BEEF-vdW predicts that Co6PdNi (space group P3m1) has a density of states within about 0.2 eV of the Fermi level of 0.967 states/eV per atom, a spin polarisation near the Fermi level of -68.77 % and a largest spin moment on one atom of 1.798 μB.